Simulation summary

[DFT (PBEsol)] antipolar orthorhombic (Pbca) ZrO2 with Se on 3.12% of the anion sites, stress-free, Zr32O62Se2 cell (remark: not checked against measurements): energy relative to the polar Pca21 phase = -16.4 meV per formula unit